According to MACE-MPA-0 (machine-learned potential), CuMgP (space group Pnma) has a bulk modulus B of 99 GPa.
At the DFT-r2SCAN level, As1 Bi1 In4 P2 (space group R3m) shows an atomic volume of 29 A^3/atom.
At the r²SCAN+D3(BJ)-ATM level, ThSb (space group Pm-3m) shows a ΔH<sub>f</sub> of -0.9 eV atom⁻¹.
At the DFT-PBEsol level, SnSi4C5 (space group P3m1) shows a calculated direct band gap of 2.459 eV.
According to DFT-PBEsol, InLiPt<sub>2</sub> (space group P4/mmm) has a crystal density of 13.94 g/cc, an average distance from each atom to its closest neighbor of 2.754 angstrom, a cell parameter a of 4.030 angstrom, a unit-cell edge length c of 3.756 angstrom and an average distance from the Li site to its 12 nearest neighbors of 2.786 angstrom.
According to DFT-PBEsol, Cd<sub>4</sub>GeO<sub>8</sub>Si (space group P3m1) has a ΔH<sub>f</sub> of -1.6 eV atom⁻¹.
According to DFT-r2SCAN, Ge<sub>3</sub>Si<sub>7</sub>Sn<sub>4</sub> (space group R3m) (under 3 GPa pressure) has a N(E) within ~0.4 eV of E<sub>F</sub> of 0.098 states/eV per atom.
At the DFT-PBE level, IrMoPtW (space group Pmm2) shows a N(E) within ~0.2 eV of E<sub>F</sub> of 0.518 states/eV per atom and a mean Fermi speed of 5.229 10⁵ m/s.
At the GFN1-xTB (tight binding) level, AlIn<sub>2</sub>P<sub>3</sub> (space group P3m1) shows an elastic stiffness coefficient c<sub>44</sub> of 24.36 GPa, a ν<sub>H</sub> of 0.327, an estimated Vickers hardness (empirical correlation) of 3.993 GPa, an isotropic aggregate V<sub>P</sub> of 5.123 km s⁻¹, a speed of sound (shear waves, polycrystal) of 2.597 km s⁻¹ and an elastic-constant Debye temperature T<sub>D</sub> of 297.7 K.
According to DFT-r2SCAN, MnP-type NiSi (space group Pnma) (+3.38% shear strain between [100] and [010]) has a N(E) within ~0.2 eV of E<sub>F</sub> of 0.274 states/eV per atom.
At the DFT-PBE level, rutile (titanium(IV) oxide) shows a ΔH<sub>f</sub> of -3.0 eV atom⁻¹. Measurements on it find a formation enthalpy of -218 kcal/mol (rutile, 298 K).
At the PET-OMat-S (machine-learned potential) level, HfN<sub>2</sub>Nb (space group P-6m2) shows a lowest optical phonon frequency at Γ (imaginary shown as negative) of 150.3 1/cm.
According to DFT-PBE, Ba3Cd2Sb4 (space group C2/m) (-1% uniaxial strain along [010]) has a distance from barium to the furthest atom in its first coordination sphere of 3.853 angstrom and a mean lateral strain ε<sub>lat</sub> of 0.347 %.
At the DFT-PBEsol level, Br<sub>5</sub>IPbRb<sub>2</sub>Sn (space group Pmmm) shows a reciprocal of the direction-averaged inverse hole effective mass of 0.071 m_e.
At the DFT-PBE level, Al<sub>2</sub>LaO<sub>6</sub>Y (space group I-42m) (under biaxial strain of -1.5% in the (001) plane) shows a cell parameter a of 5.238 angstrom, a unit-cell edge length c of 7.690 angstrom, a crystal density of 5.948 g/cc, an average distance from each atom to its closest neighbor of 2.004 angstrom, a shortest Y–neighbor distance in the first coordination shell of 2.348 angstrom and a distance from yttrium to the furthest atom in its first coordination sphere of 2.348 angstrom.
According to DFT-PBEsol, Pb<sub>4</sub>S<sub>3</sub>Se (space group R-3m) has a cell parameter a of 4.209 angstrom, a unit-cell edge length c of 41.24 angstrom, a crystal density of 7.906 g/cc and an average distance from each atom to its closest neighbor of 2.966 angstrom.
According to DFT (LDA), MoSSeTe<sub>2</sub>Zr (space group P3m1) (remark: doubtful: it includes the strain energy of another functional's geometry) has a ΔH<sub>f</sub> of -0.7 eV atom⁻¹.
At the DFT-PBEsol level, GeIn<sub>2</sub>O<sub>7</sub>Si (space group Cm) (uniaxial [010] strain of -1%) shows a distance from silicon to the furthest atom in its first coordination sphere of 1.655 angstrom and a mean lateral strain ε<sub>lat</sub> of 0.351 %.
According to PET-OMat-S (machine-learned potential), C<sub>2</sub>NbTa (space group P4/mmm) (remark: without LO-TO splitting) has a top zone-centre optical mode of 573 1/cm.
According to DFT-HSE06, a sheet of S<sub>5</sub>TeW<sub>3</sub> (+1.5% in-plane biaxial strain) has a calculated direct band gap of 2.168 eV.
At the PBE+D3(BJ) level, rhombohedral SbI3 (space group R-3) (at 8 GPa) shows a relative volume change of -22.30 %.
At the DFT-r2SCAN level, Ba<sub>4</sub>InNbO<sub>8</sub> (space group C2/m) (under 12 GPa pressure) (remark: doubtful) shows a reciprocal of the direction-averaged inverse hole effective mass of 1.484 m_e.
According to DFT-PBEsol, Sc2YAlO6 (space group P-6m2) has a crystal density of 4.137 g/cc, an average distance from each atom to its closest neighbor of 2.012 angstrom, a cell parameter a of 3.453 angstrom, a unit-cell edge length c of 11.73 angstrom and an average distance from the Y site to its 5 nearest neighbors of 2.101 angstrom.
At the PET-MAD-S 1.6 (machine-learned potential) level, O<sub>4</sub>SiSn (space group Cmmm) shows a Hill shear modulus of 139.3 GPa and a VRH Young's modulus of 353.2 GPa.
According to DFT-r2SCAN, Pb<sub>2</sub>STe (space group R-3m) (under biaxial strain of +3% in the (0001) plane) has an E<sub>strain</sub> of 11.73 meV/atom and an average in-plane normal stress (+ tensile, − compressive) of 2.017 GPa.
According to EAM (force field), Co2NiAl (space group Pmmm) (remark: doubtful: it relaxed to a cell whose proportions differ from the given one's by over 8%) has a bulk modulus B of 108 GPa.
According to PBE+D3(BJ), BrCa<sub>2</sub>ClH<sub>2</sub> (space group P4mm) (under biaxial strain of -3% in the (001) plane) has a cell parameter a of 3.692 angstrom, a unit-cell edge length c of 7.683 angstrom, a crystal density of 3.132 g/cc, an average distance from each atom to its closest neighbor of 2.473 angstrom, a shortest H–neighbor distance in the first coordination shell of 2.250 angstrom and a distance from hydrogen to the furthest atom in its first coordination sphere of 2.288 angstrom.
At the DFT (LDA) level, Hf2Ti7 (space group Amm2) (+2% uniaxial strain along [100]) shows a distance from hafnium to the furthest atom in its first coordination sphere of 3.071 angstrom and a mean lateral strain ε<sub>lat</sub> of -0.420 %.
According to MACE-MPA-0 (machine-learned potential), LaO<sub>6</sub>Sc<sub>2</sub>Y (space group R3) has a ΔH<sub>f</sub> of -3.5 eV atom⁻¹.
According to DFT-PBEsol, Al<sub>8</sub>AsP<sub>4</sub>Sb<sub>3</sub> (space group R3m) (under biaxial strain of -1.5% in the (0001) plane) has a reciprocal of the direction-averaged inverse hole effective mass of 0.233 m_e, an E<sub>strain</sub> of 5.143 meV/atom and an average in-plane normal stress (+ tensile, − compressive) of -2.312 GPa.
According to DFT (LDA), O<sub>4</sub>Se<sub>2</sub>Si<sub>3</sub> (space group C2) has a reciprocal of the direction-averaged inverse hole effective mass of 1.292 m_e.
At the r²SCAN+rVV10 level, HfWTi2O8 (space group Cmm2) (remark: doubtful: it includes the strain energy of another functional's geometry) shows a ΔH<sub>f</sub> of -3.1 eV atom⁻¹.